Simulation summary

- GaIrGe2 [Cmcm], (010) surface plane, 12.8 Å film: SevenNet-0 (machine-learned potential) surface energy σ 0.7 J/m2